Computed values

Q: What does r²SCAN molecular dynamics give for one impact of a neutral 25 eV Ar atom on initially bare TiN(100), after 11.2 exchanges per nm² of N for 2 O (incident along the normal, aimed at a point 0.1 Å from the highest Ti atom, on a line that passes 0.10 Å from Ti at the top and 1.69 Å from O 0.4 Å above the top, slab at 0 K) (remark: one trajectory, not a mean)?
A: The maximum depth d_max of Ar below the topmost host atom (negative above it) is -1.33 Å, the minimum projectile–O separation during the impact is 2.09 Å, the minimum projectile–Ti separation during the impact is 1.53 Å, the maximum E_recoil over all Ti atoms of the slab is 12.34 eV, the maximum E_recoil over all N atoms of the slab is 1.07 eV and the maximum E_recoil over all O atoms of the slab is 3.69 eV.

Q: What does r²SCAN molecular dynamics give for one impact of a neutral 15 eV Ar atom on initially clean buckled-dimer Si(100)-p(2×2) with 13.5 F atoms added per nm² (0° incidence (along the normal), aimed 0.1 Å from the top Si atom, passing an F 0.8 Å above the top at 1.30 Å and another F 0.6 Å above the top at 1.50 Å, slab temperature 0 K) (remark: one trajectory, not a mean)?
A: The maximum depth d_max of Ar below the topmost host atom (negative above it) is -1.51 Å, the minimum projectile–F separation during the impact is 1.92 Å and the minimum projectile–Si separation during the impact is 1.71 Å.

Q: What does r²SCAN molecular dynamics give for one impact of a neutral 50 eV Ar atom on chlorine-terminated Si0.5Ge0.5 (100) in the 2×1 reconstruction with singly capped dimer atoms (incident at 75° from the normal, on a line that passes 1.85 Å from Cl 1.9 Å above the top and 1.08 Å from Cl 2.0 Å above the top, slab at 0 K) (remark: one trajectory, not a mean)?
A: The maximum depth d_max of Ar below the topmost host atom (negative above it) is -2.85 Å, the minimum projectile–Cl separation during the impact is 1.87 Å, the maximum E_recoil over all Si atoms of the slab is 0.87 eV, the maximum E_recoil over all Ge atoms of the slab is 1.28 eV and the maximum E_recoil over all Cl atoms of the slab is 3.53 eV.

Task: estimate the r²SCAN molecular dynamics result for one impact of a neutral 50 eV Ar atom on reconstructed β-Si3N4(0001) surface, free of adsorbates (incident at 75° from the normal, on a line that passes 0.98 Å from N at the top and 1.38 Å from Si 0.6 Å below the top, slab at 0 K) (remark: one trajectory, not a mean).
Answer: maximum depth d_max of Ar below the topmost host atom (negative above it) -1.32 Å, minimum projectile–N separation during the impact 1.63 Å, minimum projectile–Si separation during the impact 2.29 Å, maximum E_recoil over all Si atoms of the slab 1.48 eV and maximum E_recoil over all N atoms of the slab 5.89 eV

Q: What does r²SCAN molecular dynamics give for one impact of a neutral 50 eV Ar atom on hydroxylated α-Al2O3 (0001) slab with 15.3 bridging OH per square nanometre (normal incidence aimed 1.44 Å from H and 0.95 Å from O, the first 0.8 Å above the top and the second at the top, slab at 0 K) (remark: one trajectory, not a mean)?
A: The maximum depth d_max of Ar below the topmost host atom (negative above it) is 1.66 Å, the minimum projectile–Al separation during the impact is 1.71 Å, the minimum projectile–H separation during the impact is 1.52 Å and the minimum projectile–O separation during the impact is 1.57 Å.